Computed values

HSE06 run on Ru2Ni2Ac2PbSrO12 (space group #2) finished: calculated band gap = 2.21 eV